Computed values

C11b molybdenum digermanide, biaxially strained by -1.2% in the (100) plane; MS2; density of states within about 0.2 eV of the Fermi level 0.147 states/eV per atom